compound & space group & case & measured & functional & result \\
\hline
Co2VSe3 & P63/mmc & - & - & r2SCAN & shear modulus 38 GPa; Young's modulus 100 GPa \\
Zr$_{2}$Zn$_{2}$Al & I4/mmm & - & - & the RPA on the bulk modulus (on r2SCAN's orbitals) & bulk modulus by the RPA 102.9 GPa \\
YNiAl & P-62m & - & - & r2SCAN & net moment 0.00 μB/atom \\
claudetite (As$_{2}$O$_{3}$) & P2$_{1}$/c & - & - & r2SCAN+rVV10 & net moment 0.00 μB/atom \\
Sc$_{4}$SiS$_{2}$ & Cmc2$_{1}$ & - & - & r2SCAN & shear modulus 47 GPa; Young's modulus 119 GPa \\
Ra$_{6}$Sr$_{7}$H$_{26}$ & C2/m & - & - & HSE06 & computed band gap 2.84 eV \\
AcVO$_{4}$ & I4$_{1}$/a & - & - & r2SCAN & shear modulus 42 GPa; Young's modulus 113 GPa \\
CsBiO$_{2}$ & C2/c & - & - & r2SCAN & mean voltage with Li down to 1.5 V 1.79 V; capacity for Li down to 1.5 V 287 mAh/g; change of volume with Li down to 1.5 V 51 %; share of the capacity that fully reducing Bi could supply 75 % \\
MgHgO2 & R-3m & - & - & r2SCAN & computed band gap 2.40 eV \\
AuGa & Pnma & - & - & PBEsol & net moment 0.00 μB/atom \\
AgMg$_{2}$GaS$_{4}$ & I-42m & - & - & AFQMC on the volume (with the RPA's size correction) & bulk modulus by AFQMC 66.1 GPa; volume by AFQMC 21.92 Å³ per atom; correction by AFQMC to the volume -0.9 % \\
hexagonal InGaO$_{3}$ & P6$_{3}$/mmc & - & InGaO3 (β-Ga2O3 type, C2/m): band gap 3.3 eV (approximate) & HSE06 & computed least direct gap 3.58 eV \\
L12 Fe$_{3}$Ga & - & double counting: fixed, bands: pbesol, kelvin: 600 & - & PBEsol+DMFT at 600 K with a fixed double counting, paramagnetic & paramagnet's gap by DMFT 0.0 eV; paramagnet's largest lasting local moment along one axis by DMFT 1.75 μB; largest instantaneous local moment along one axis by DMFT 2.31 μB \\
Cu2CdSiSeS3 & Cm & - & - & r2SCAN & shear modulus 30 GPa; Young's modulus 79 GPa \\
ScNi4Au & F-43m & - & - & r2SCAN & energy of formation -0.38 eV/atom \\
BaPd$_{2}$Sb$_{2}$ & P4/nmm & - & - & r2SCAN & energy of formation -0.87 eV/atom \\